DFT results

1. gaseous CoCl(OH), name: chloro(hydroxo)cobalt: ωB97X-D3(BJ) Co-Cl distance 2.105 Å, Co-O distance 1.744 Å, Cl-Co-O angle 173 degrees
2. gaseous CoCl3, name: cobalt trichloride: ωB97X-D3(BJ) Co-Cl distance (center to ligand) 2.083 Å, Cl-Co-Cl angle 120 degrees
3. gaseous CoCl2(CO): PBE0-D3(BJ) (remark: a ground state's spin is unsure) Co-Cl distance (centre to ligand) 2.128 Å, Co-C distance (centre to ligand) 2.037 Å, intrinsic atomic orbital charge on the central Co 1.18 e, Bader charge on the central Co 1.17 e
4. gaseous CoCl(CO)⁺, quartet, cation of: carbonylchlorocobalt: ωB97X-D3(BJ) Co-Cl distance 2.051 Å, Co-C distance 2.084 Å, C-Co-Cl angle 168 degrees